Simulation summary

Mo₂W₂S₇Se (Pm, no. 6) (biaxially strained by -1.5% in the (001) plane) was studied in PBE+D3(BJ), where its hole mass (harmonic mean over directions) equals 0.798 m_e, its energy relative to the unstrained cell equals 7.474 meV/atom and its mean in-plane stress, positive in tension equals -4.440 GPa.
Hf₃N₂O₃ (Cmcm, no. 63) (uniaxial [001] strain of +0.75%) was studied in DFT-r2SCAN, where its hole mass (harmonic mean over directions) equals 0.977 m_e, its energy relative to the unstrained cell equals 0.625 meV/atom and its uniaxial stress, positive in tension equals 2.096 GPa.
Within rev-vdW-DF2, Ag₅FCl₄ (I4/mmm, no. 139) is found to have a hole mass (harmonic mean over directions) of 2.118 m_e.
ZrHf₃O₈ (P1, no. 1) (shear strain of +2.25% between the [010] and [001] directions) was studied in DFT-PBEsol (remark: doubtful), where its hole mass (harmonic mean over directions) equals 2.682 m_e.